Computed values

Crystal	Space group	System	Theory	Result
Cd<sub>2</sub>PCl	R3m, No. 160	(0001) biaxial strain, ε = +2.4%	PBEsol	strain energy 9.176 meV atom⁻¹; average in-plane stress (tensile positive) 2.321 GPa
layered perovskite Sr<sub>2</sub>RuO<sub>4</sub>	-	(001) biaxial strain, ε = -2.4%	SevenNet-l3i5 (machine-learned potential)	strain energy 9.980 meV atom⁻¹; average in-plane stress (tensile positive) -5.257 GPa
SnCuO2	-	sheet, -0.8% uniaxial strain along a shortest lattice vector	PBE	strain energy 0.417 meV atom⁻¹; 2D uniaxial stress σ (positive in tension) -0.455 N/m
Sr<sub>2</sub>HfTiO<sub>6</sub>	P4/mmm, No. 123	(001) biaxial strain, ε = -2%	PET-OMAD-S (machine-learned potential)	strain energy 13.30 meV atom⁻¹; average in-plane stress (tensile positive) -8.721 GPa
Y<sub>2</sub>ScInN<sub>4</sub>	R3m, No. 160	(0001) biaxial strain, ε = -1.5%	PET-OMat-S (machine-learned potential)	strain energy 7.154 meV atom⁻¹; average in-plane stress (tensile positive) -5.787 GPa
HfZr<sub>2</sub>NbO<sub>8</sub>	P-4m2, No. 115	-3% biaxial (110) strain at constant perpendicular cell length	MACE-MPA-0 (machine-learned potential)	strain energy 32.64 meV atom⁻¹; average in-plane stress (tensile positive) -16.27 GPa
GaAlP2	R3m	-0.75% biaxial strain in the (11-20) plane	PET-MAD-S 1.6 (machine-learned potential)	strain energy 1.150 meV atom⁻¹; average in-plane stress (tensile positive) -1.264 GPa
ZrPCl	P3m1, No. 156	+2.4% biaxial (0001) strain at constant perpendicular cell length	PBE+D3(BJ)	strain energy 8.798 meV atom⁻¹; average in-plane stress (tensile positive) 2.807 GPa
Si<sub>4</sub>GeC<sub>3</sub>	Cm, No. 8	uniaxially strained by +0.75% along [010]	MACE-MPA-0 (machine-learned potential)	strain energy 0.471 meV atom⁻¹; stress along the uniaxial loading direction (positive for tension) 1.571 GPa
PbSn<sub>4</sub>Se<sub>5</sub>	I4/mmm, No. 139	(001) biaxial strain, ε = -1.6%	PET-MAD-S 1.6 (machine-learned potential)	strain energy 6.078 meV atom⁻¹; average in-plane stress (tensile positive) -2.288 GPa
tetragonal BaTiO<sub>3</sub>	-	uniaxially strained by -3% along [001]	PBE	strain energy 2.651 meV atom⁻¹; stress along the uniaxial loading direction (positive for tension) -2.071 GPa
θ-Al<sub>2</sub>O<sub>3</sub>	-	+3% biaxial (001) strain at constant perpendicular cell length	PBE	strain energy 22.45 meV atom⁻¹; average in-plane stress (tensile positive) 11.81 GPa
ordered Sn<sub>0.25</sub>Ge<sub>0.75</sub>	P3m1, No. 156	+1.5% biaxial (11-20) strain at constant perpendicular cell length	SevenNet-l3i5 (machine-learned potential)	strain energy 4.364 meV atom⁻¹; average in-plane stress (tensile positive) 1.706 GPa
niningerite (MgS)	-	+2% biaxial (001) strain at constant perpendicular cell length	PET-OMAD-S (machine-learned potential)	strain energy 7.121 meV atom⁻¹; average in-plane stress (tensile positive) 3.127 GPa
GeSi2O6	C222	+2% uniaxial strain along [010]	PBE	strain energy 1.490 meV atom⁻¹; stress along the uniaxial loading direction (positive for tension) 1.641 GPa
ZrCo6Ge3Si3	P-6m2	+1.6% biaxial strain in the (0001) plane	SevenNet-0 (machine-learned potential)	strain energy 5.871 meV atom⁻¹; average in-plane stress (tensile positive) 4.378 GPa
In2GaAlN4	Pm	+2% biaxial strain in the (010) plane	PBE	strain energy 9.909 meV atom⁻¹; average in-plane stress (tensile positive) 5.849 GPa
ordered In<sub>0.5</sub>Ga<sub>0.5</sub>N	P-4m2, No. 115	strained +3.6% in shear between [110] and [001]	PET-OMat-S (machine-learned potential)	strain energy 5.772 meV atom⁻¹; shear stress 3.726 GPa
Hf<sub>4</sub>ZrC<sub>2</sub>N<sub>3</sub>	Imm2, No. 44	(001) biaxial strain, ε = +0.5%	MACE-MPA-0 (machine-learned potential)	strain energy 1.086 meV atom⁻¹; average in-plane stress (tensile positive) 2.860 GPa
FeCo<sub>3</sub>Ni<sub>3</sub>Ge	P4mm, No. 99	-3.6% strain along [100], no Poisson relaxation	PET-OMat-S (machine-learned potential)	strain energy 9.768 meV atom⁻¹; stress along the uniaxial loading direction (positive for tension) -7.611 GPa
OsSnO	Pmn2<sub>1</sub>, No. 31	(001) biaxial strain, ε = +2.4%	MACE-MPA-0+D3(BJ) (machine-learned potential)	strain energy 8.635 meV atom⁻¹; average in-plane stress (tensile positive) 3.743 GPa
Ga<sub>3</sub>P<sub>2</sub>As	P3m1, No. 156	uniaxially strained by +1.5% along [0001]	PBEsol	strain energy 2.106 meV atom⁻¹; stress along the uniaxial loading direction (positive for tension) 2.155 GPa
Fe<sub>3</sub>CoNi<sub>8</sub>	P2/m, No. 10	uniaxially strained by +1.5% along [001]	MACE-MPA-0 (machine-learned potential)	strain energy 1.748 meV atom⁻¹; stress along the uniaxial loading direction (positive for tension) 3.300 GPa
GaVS4	Cmcm	+1.6% biaxial strain in the (001) plane, other dimensions held	PBEsol	strain energy 3.353 meV atom⁻¹; average in-plane stress (tensile positive) 1.680 GPa
ZnIn2S4	P63mc	-3% uniaxial strain along [1-100]	PBE+D3(BJ)	strain energy 4.912 meV atom⁻¹; stress along the uniaxial loading direction (positive for tension) -2.260 GPa
MoSSe	-	ultrathin sheet, biaxially strained in plane by +1%	Stillinger-Weber (force field)	strain energy 2.308 meV atom⁻¹; mean in-plane 2D stress (positive = tensile) 1.209 N/m
SrSnO<sub>3</sub>	Imma, No. 74	(001) biaxial strain, ε = +0.75%	PBE+D3(BJ)	strain energy 1.184 meV atom⁻¹; average in-plane stress (tensile positive) 1.805 GPa
WS2	P63/mmc	-1.2% biaxial strain in the (0001) plane	r²SCAN+D3(BJ)-ATM	strain energy 5.187 meV atom⁻¹; average in-plane stress (tensile positive) -3.878 GPa
B<sub>2</sub>NP	R3m, No. 160	+3% biaxial (0001) strain at constant perpendicular cell length	SevenNet-0 (machine-learned potential)	strain energy 30.15 meV atom⁻¹; average in-plane stress (tensile positive) 16.73 GPa
ordered In<sub>0.8</sub>Al<sub>0.2</sub>As	Cm, No. 8	uniaxially strained by +1.5% along [010]	PBEsol	strain energy 1.389 meV atom⁻¹; stress along the uniaxial loading direction (positive for tension) 1.105 GPa
TiSiC<sub>2</sub>	P3m1, No. 156	+4.5% strain along [1-100], no Poisson relaxation	PBE	strain energy 22.42 meV atom⁻¹; stress along the uniaxial loading direction (positive for tension) 13.64 GPa
FePt2Ni	Pmmm	+2.4% uniaxial strain along [001]	EAM (force field)	strain energy 2.894 meV atom⁻¹; stress along the uniaxial loading direction (positive for tension) 2.828 GPa